DFT results

nonpolar layered hexagonal AlN with its layers kept flat and 8.33% of its cation sites taken by La in unbroken chains along c, Al44La4N48 supercell, cell shape and volume relaxed to zero stress
functional: r2SCAN
remark: not checked against measurements
lattice constant a: 3.428 Å
lattice constant c: 4.154 Å

gas-phase bond cleavage in HO2⁻ yielding O2 + H⁻, parent molecule: hydroperoxyl radical
functional: ωB97M-V//ωB97X-D3(BJ)
remark: not checked against measurements
dissociation energy at 0 K: 2.20 eV

SiOCH model surface of methylated a-SiO2 (2.8 Si-CH3/nm², 1.4 OH/nm²), tetrakis(dimethylamido)zirconium adsorbed, in-plane cell area 1.45 nm²
functional: transition-state theory on optB88-vdW//r²SCAN+rVV10
remark: not checked against measurements; one patch of a glass that a learned potential made; the slab may have a lower form
Arrhenius activation energy of molecular desorption (250 °C): 1.26 eV
log10 of the rate constant of molecular desorption in s⁻¹ (150 °C): 7.2
log10 of the rate constant of molecular desorption in s⁻¹ (250 °C): 10.1
log10 of the rate constant of molecular desorption in s⁻¹ (350 °C): 12.1

wurtzite GaN in P63mc, Cr on Ga's site, charge 0, spin 3/2, about C1 symmetry, nucleus: Cr with 4 N at 1.95 to 1.99 Å, part of the defect and with the most spin
functional: DD-PBE0 on HSE06 geometries
remark: not checked against measurements
quadrupole coupling eQVzz/h of ⁵³Cr: -28.3 MHz

pristine W(110), Mo(CO)6 adsorbed on a full inhibitor layer of hexanethiol (bound by HexSH → C6H13S* + ½ H2; 6.1 per nm²), less one molecule per cell,, in-plane cell area 1.48 nm²
functional: transition-state theory on rev-vdW-DF2//r²SCAN+rVV10
remark: not checked against measurements; the reference layer relaxed to a lower form; with estimated vibrations
log10 of the rate constant of molecular desorption in s⁻¹ (150 °C): 12.9

unsupported (101) nanosheet comprising 8 cationic layers of orthorhombic Pca21-Hf0.5Zr0.5O2, polar axis c, Hf and Zr in alternate planes, in-plane lattice relaxed, with areas as cut, with 1 × (OH⁻ added on the positive face and H⁺ added on the negative face) per 37 Å² cell
functional: r²SCAN+rVV10
remark: not checked against measurements
polar displacement in the film's middle as a share of the bulk's (along the bulk's direction): 117 %
polar displacement of the cations relative to the anions in the film's middle (in-plane magnitude): 0.244 Å
polar displacement of the cations relative to the anions in the film's middle (toward the positive face): 0.234 Å

amorphous InGaZnO_x (In/Ga/Zn molar ratio 2/1/3), O atom (bonded to 1 In, 1 Ga and 1 Zn; 3.46 Å from the defect) at interstitial H (charge -1; as H on metal; nearest metals Zn at 1.6 Å, Zn at 1.7 Å, In at 2.9 Å, In at 3.1 Å and Zn at 3.3 Å)
functional: HSE06 on r²SCAN geometries
remark: such values missed their lab check; a learned potential made the glass; usually not the lowest form at this charge
quadrupole coupling C_Q of ¹⁷O: 4.37 MHz

PtSe2 (top)/ZrS2 (bottom) bilayer with antiparallel alignment and AbC BaC stacking, stacking listed bottom to top, anions in uppercase, layers strained to a common in-plane lattice constant
functional: LDA
remark: not checked against measurements
valence band maximum relative to the vacuum above: -5.811 eV
conduction band minimum relative to the vacuum above: -5.625 eV

Ni on Pd's site in free-standing monolayer PdS2 (pentagonal)
functional: rev-vdW-DF2
remark: not checked against measurements
formation energy when neutral (from fcc Ni and fcc Pd): 0.07 eV

Rh in Fm-3m, He interstitial (He_i), helium pressure of 1 bar, provided no compound is formed
functional: r2SCAN
remark: not checked against measurements
log10 of the solubility in He atoms per host atom (100 °C): -74.8
log10 of the solubility in He atoms per host atom (400 °C): -43.8
log10 of the solubility in He atoms per host atom (800 °C): -29.4

Si(100)-(2×1), with one H on each dimer atom, etch step (*Si)2(*SiH)GeH + HCl(g) → (*Si)2GeHCl + *SiH2 (HCl breaking the Ge-Si dimer bond; Ge in place of the reacting Si atom), 1.18 nm² cell
functional: rev-vdW-DF2//r²SCAN+rVV10
remark: not checked against measurements
adsorption energy before reaction (negative if bound): -0.14 eV
reaction energy (from the separated reactants to the product): -0.58 eV

gas-phase dissociation Ni(CO)(CNMe)⁺ → Ni(CNMe) + CO⁺, CNMe: methyl isocyanide
functional: ωB97M-V//ωB97X-D3(BJ)
remark: not checked against measurements; unsure, as CCSD(T) disagrees; the double hybrid and the other functionals disagree
dissociation energy at 0 K: 10.05 eV

2H-WS2 (space group P63/mmc) with Ta replacing 3.12% of the W atoms (5.7×10²⁰ cm⁻³), bulk layered material, ordered neutral dopants, lattice constants fixed at pristine r2SCAN+rVV10 values, SOC neglected
functional: TASK on r²SCAN+rVV10 geometries
remark: the same calculation in HSE06 missed its lab check
optical effective mass along c (undoped host with as many holes in rigid bands): 0.914 m_e
optical effective mass perpendicular to c (undoped host with as many holes in rigid bands): 0.675 m_e

amorphous SiOCN network in which 11% of the atoms are hydrogen (simulation cell Si40O40N18C10H14), reaction Si-C + NH3 → Si-NH2 + H-C of one molecule with one Si-C bond, at one 1.89 Å bond picked for a low transition state, with the attacked Si bonded to 2 O, 1 N and 1 C, and the leaving C to 2 H and 2 Si at angles of 101°, 111° and 118° to the bond, at the transition state
functional: r²SCAN+rVV10
remark: the glass is a bond-switching model
Bader charge of the attacked Si: 3.14 e
Bader charge of the leaving C: -1.22 e
Bader charge of the molecule's N: -1.50 e
Bader charge of the transferred H: 0.52 e

t-Hf0.5Zr0.5O2:Ca (P42/nmc) with 3.12% Ca on the cation sublattice and 1.56% charge-compensating V_O on the O sublattice, film constrained in plane to the (111) net of the polar phase, biaxially strained by -2%, own lowest-energy orientation, alloy modeled by one Zr16Hf15CaO63 SQS
functional: PBEsol
remark: the same calculation in r2SCAN+rVV10 missed its lab check; the tetragonal cell is distorted, and is tetragonal only on average
energy relative to the polar Pca21 film: 10.6 meV per formula unit

Al2O3-covered GaN(0001), O atom (bonded to 2 Al at 1.69 to 1.71 Å with an angle of 98°; 2.9 Å from the defect's centre; 5.1 Å into the amorphous Al2O3 from the interface at the Ga face (0001) of GaN) at an O vacancy (charge +2; 4.8 Å into the amorphous Al2O3 from the interface at the Ga face (0001) of GaN) in a stack
functional: HSE06
remark: one small model of the interface; the glass has partly ordered; includes a wider rearrangement of the stack
intrinsic-atomic-orbital (IAO) charge of O (ground state): -0.97 e

Si dangling-bond defect with one Si-O and two Si-Si back bonds near the interface between the HfO2/SiO2 gate dielectric and Si(001) (model 2), 0.5 Å into the Si from interface 4, the lower (001) face of Si against SiO2, total charge 0, reaction: Si• + H2 → Si-H + H
functional: r²SCAN + harmonic transition-state theory
remark: one path at one site in one model; the released atom ends up bonded, not free; only H's modes are counted; no tunnelling; the same calculation in HSE06 missed its lab check
kinetic isotope effect on the forward rate, hydrogen over deuterium (at 125 °C): 4.2
kinetic isotope effect on the forward rate, hydrogen over deuterium (at 400 °C): 2.8
kinetic isotope effect on the reverse rate, hydrogen over deuterium (at 125 °C): 4.3
kinetic isotope effect on the reverse rate, hydrogen over deuterium (at 400 °C): 2.4

reaction Mo((CH3)3CN)2(CH3)Cl* + H* → Mo((CH3)3CN)2Cl* + CH4* on Mo(110)
functional: rev-vdW-DF2
remark: this method puts whole depositions too far uphill; a ligand is bound by another atom than usual
reaction energy (each species adsorbed separately): 0.52 eV

amorphous HfO2 with 6.7×10¹⁴ OH/cm², reaction O-[C5H13O2Si]* + Hf(NMe2)4 → O-Hf(NMe2)3* + [C5H13O2Si]NMe2* (Hf(NMe2)4 = tetrakis(dimethylamido)hafnium) at a full inhibitor layer of trimethoxy(propyl)silane (bound by Si(nPr)(OMe)3 + H* → SiC5H13O2* + CH4O; 2.5 per nm²), less one molecule per cell,, 1.19 nm² surface unit cell, gas-phase pressure of 10 Pa
functional: transition-state theory on ωB97M-V//r²SCAN+rVV10
remark: not checked against measurements; from a constrained structure, not a true saddle; one patch of a glass that a learned potential made; the true top may be higher; with estimated vibrations
log10 of the rate constant of the reaction from the adsorbed state in s⁻¹ (250 °C): -7.1

MoP (molybdenum phosphide) in P-6m2, unsupported 1.11-nm-thick nanosheet with (0001) faces, made, 7 atomic planes, Mo termination on each side, ordered F adsorption on the top surface at 5.5 atoms nm⁻²
functional: RPBE on rescaled r²SCAN geometries
remark: this method missed its lab check on elements' work functions
work function (mean of the top and bottom faces): 4.19 eV

gas-phase oxidative addition Ir(EtCp) + CH3OH → IrH(CH3O)(EtCp)
functional: r²SCAN-D4//ωB97X-D3(BJ)
remark: the same calculation in ωB97M-V missed its lab check on activation energies; strong spin-orbit coupling is left out
activation enthalpy at 298 K (from separated reactants, triplet path): -64.2 kJ/mol

aqueous Si(GeH3)3-GeH3 + HF2⁻ reaction (Si–Ge cleavage, SiGe cluster model), plus 3 explicit H2O, etchant conc. 1 M, proceeding associatively
functional: r²SCAN-D4/SMD//B3LYP-D4
remark: this method missed its lab check; the change with temperature is unreliable; ωB97M-V's barriers for Ge and SiGe are far above those from measured etch rates
log10 of the Eyring rate per bond in s⁻¹ (80 °C, 1 mol/L of etchant): -4.0

an O vacancy in amorphous InGaZnO4
functional: r2SCAN
remark: a learned potential made the glass; not checked against measurements; the RPA puts such levels lower in energy
standard deviation over samples of the transition level (+2/0, between each charge's most stable site): 0.06 eV

t-ZrO2:Ba (P42/nmc) with 3.12% Ba on the cation sublattice and 1.56% charge-compensating V_O on the O sublattice, film constrained in plane to the (111) net of the polar phase, biaxially strained by -2%, own lowest-energy orientation, alloy modeled by one Zr31BaO63 SQS
functional: r²SCAN+rVV10
remark: not checked against measurements; the tetragonal cell is distorted, and is tetragonal only on average
shortest edge of the pseudocubic cell: 5.102 Å
middle edge of the pseudocubic cell: 5.106 Å
longest edge of the pseudocubic cell: 5.226 Å